First-principles data

We ran r²SCAN+rVV10 on rhombohedral PdPtBi6 [R-3, rhombohedral] and found that its unscreened plasma energy of free electrons is 4.99 eV, its least unscreened plasma energy over polarisations is 4.69 eV, its lowest plasmon is 15.42 eV, its plasmonic quality −ε1/ε2 at 633 nm is 0.93, its sunlight absorbed by an opaque piece is 25 % and its daylight through a 10 nm film is 19 %.
When rhombohedral Ca3Pd8Cu [R3m, rhombohedral] is calculated with r²SCAN, the states at the Fermi level is 0.54 per eV per atom.
We ran r²SCAN+rVV10 on hexagonal boron nitride (BN) [P63/mmc, hexagonal] and found that its electrons per atom (filled shells, B 2p) is 1.3, its band centre from the valence band top (filled shells, B 2p) is -4.64 eV, its electrons per atom (filled shells, N 2p) is 4.2 and its band centre from the valence band top (filled shells, N 2p) is -4.61 eV.
We ran r²SCAN on monoclinic Nb2Se [C2/m, monoclinic] and found that its elastic constant (C44) is 62.0 GPa, its elastic constant (C55) is 46.2 GPa, its elastic constant (C66) is 66.4 GPa, its elastic constant (C15) is -3.7 GPa, its elastic constant (C25) is -3.1 GPa and its elastic constant (C35) is -8.0 GPa.
When monoclinic C10H8Cl2Cu2N2 [P21/c, monoclinic] is calculated with r²SCAN+rVV10, the quadrupole coupling size (Cu) is 33.6 MHz, the highest NQR line (Cu) is 17.8 MHz, the field gradient Vzz (Cl) is -5.92 ×10²¹ V/m², the field gradient's asymmetry (Cl) is 0.32, the quadrupole coupling size (Cl) is 11.7 MHz and the highest NQR line (Cl) is 5.95 MHz.
We ran HSE06 on monoclinic NiICl [C2/m, monoclinic] and found that its sizes of the largest moments within atomic spheres (Ni) is 1.61 μB, its sizes of the largest moments within atomic spheres (I) is 0.16 μB and its sizes of the largest moments within atomic spheres (Cl) is 0.12 μB.
When monoclinic Ba3CrTi2O9 [C2/m, monoclinic] is calculated with r²SCAN+U, the computed band gap is 0.45 eV.
We ran r²SCAN on rhombohedral Fe3IrSi4 [R3, rhombohedral] and found that its bulk modulus is 195 GPa.
We ran r²SCAN+rVV10 on triclinic C7H7NO6Sr [P-1, triclinic] and found that its hole mass (at 15° from c) is 2.7 m_e, its hole mass (at 18° from b) is 5.0 m_e and its hole mass (at 7° from the normal to the bc plane) is 35 m_e.
We ran r²SCAN on rhombohedral Sc3Hf4ZrN8 [R-3m, rhombohedral] and found that its formation energy is -2.06 eV/atom.
When KCu2PdBr8 [P-1] is calculated with r²SCAN+U+rVV10, the quadrupole coupling size (Cu) is 35.5 MHz and the highest NQR line (Cu) is 20.1 MHz.
When monoclinic MgAg6Ga5 [C2/m, monoclinic] is calculated with r²SCAN, the unscreened plasma energy of free electrons is 7.15 eV, the least unscreened plasma energy over polarisations is 6.37 eV, the lowest plasmon is 10.01 eV, the plasmonic quality −ε1/ε2 at 633 nm is 1.4, the sunlight absorbed by an opaque piece is 17 % and the daylight through a 10 nm film is 20 %.